Calculated properties

Task: estimate the r2SCAN result for RbTaAs<sub>2</sub> (space group R-3m, No. 166).
Answer: calculated band gap 0.00 eV

Q: What does r2SCAN+rVV10 give for BaTc<sub>2</sub>As<sub>2</sub> (space group I4/mmm, No. 139) (remark: the magnetic order is undecided)?
A: The net moment is 0.33 μB/atom.

Q: What does HSEsol give for NaCuAl<sub>2</sub>Te<sub>4</sub> (space group I-4, No. 82)?
A: The energy of formation is -0.59 eV/atom.

Q: What does the RPA on formation and cohesion (on PBEsol's orbitals) give for Li2CoSi3 (space group P63/mmc) (remark: from ferromagnetic hcp Co)?
A: The formation energy by the RPA is -0.27 eV per atom.

Q: What does r2SCAN give for Mn2OCl2 (space group P-3m1)?
A: The largest atomic moment is 4.25 μB, the magnetisation is 0.00 T and the lead of parallel spins over the best other order is -67 meV per magnetic atom.

Q: What does r2SCAN+U give for Cs<sub>2</sub>NaFeF<sub>6</sub> (space group P-3m1, No. 164)?
A: The energy of formation is -2.91 eV/atom.

Q: What does r2SCAN give for AcTh2Pt3Sn3 (space group P63/mcm)?
A: The volume is 25.4 Å³/atom.

Q: What does PBE give for Y3Cu4Si4 (space group Immm)?
A: The density is 5.64 g/cm³, the energy above competing phases is 0 meV/atom, the cohesive energy is 4.73 eV/atom and the states at Fermi level is 0.22 per eV per atom.

Q: What does HSE06+D3 give for SiH<sub>3</sub>Cl (space group Cmc2<sub>1</sub>, No. 36)?
A: The energy of formation is -0.35 eV/atom.

Task: estimate the r2SCAN result for Be<sub>2</sub>SiO<sub>4</sub> (space group I-4, No. 82).
Answer: bulk modulus 159 GPa
When Be2SiO4 (phenakite, R-3) is measured, the bulk modulus is 201 GPa (single crystal, isothermal, single-crystal XRD compression).

Task: estimate the r2SCAN result for LiSr<sub>2</sub>NiH<sub>6</sub> (space group Fm-3m, No. 225).
Answer: volume 10.6 Å³/atom

Q: What does r2SCAN give for Li<sub>3</sub>Ga<sub>3</sub>SnGe<sub>2</sub> (space group P6<sub>3</sub>mc, No. 186)?
A: The density is 4.97 g/cm³, the cohesive energy is 2.98 eV/atom and the states at Fermi level is 0.094 per eV per atom.

Q: What does r2SCAN give for CaEuSi<sub>2</sub>N<sub>4</sub> (space group I-4, No. 82)?
A: The net moment is 0.88 μB/atom.

Q: What does r2SCAN+U give for LaSc<sub>2</sub>UO<sub>6</sub> (space group Pmc2<sub>1</sub>, No. 26)?
A: The energy of formation is -3.75 eV/atom.

Task: estimate the r2SCAN result for antiperovskite Mn<sub>3</sub>SnN (space group Pm-3m, No. 221).
Answer: density 7.24 g/cm³, cohesive energy 3.88 eV/atom and states at Fermi level 0.32 per eV per atom

Q: What does r2SCAN+U give for SrPrVO<sub>4</sub> (space group I4mm, No. 107) (remark: 4f moments left out)?
A: The largest atomic moment is 1.42 μB, the magnetisation is 0.00 T and the lead of parallel spins over the best other order is -62 meV per magnetic atom.

Task: estimate the the RPA on the volume (on PBEsol's orbitals) result for LiCuIn<sub>2</sub>Se<sub>4</sub> (space group I-4, No. 82).
Answer: volume by the RPA 24.97 Å³ per atom

Q: What does r2SCAN+rVV10 give for Cs2ThCl6 (space group P-3m1)?
A: The net moment is 0.00 μB/atom.

Task: estimate the r2SCAN, harmonic result for ScCoH<sub>6</sub> (space group F-43m, No. 216).
Answer: lowest optical phonon at Γ (negative if imaginary) by r2SCAN 232 cm⁻¹, highest phonon at Γ without the LO shift by r2SCAN 1973 cm⁻¹, lowest phonon among the waves that double the cell (negative if imaginary) by r2SCAN 107 cm⁻¹, most imaginary phonon (negative, or 0 if there is none) by r2SCAN 0 cm⁻¹, top of the phonon spectrum by r2SCAN 2006 cm⁻¹ and mean phonon frequency by r2SCAN 935 cm⁻¹

Task: estimate the r2SCAN+U result for Mn2CrF6 (space group P21/c).
Answer: volume 13.0 Å³/atom

Q: What does r2SCAN give for Cs<sub>2</sub>AuF<sub>5</sub> (space group C2/m, No. 12)?
A: The energy of formation is -2.14 eV/atom.

Q: What does r2SCAN give for Na2CaCu3O6 (space group P-1)?
A: The net moment is 0.00 μB/atom.

Q: What does r2SCAN give for NdRh₆InB₂ (space group #225)?
A: The volume is 14.5 Å³/atom.

Task: estimate the r2SCAN+U result for GdVO4 (space group I41/amd).
Answer: energy of formation -3.18 eV/atom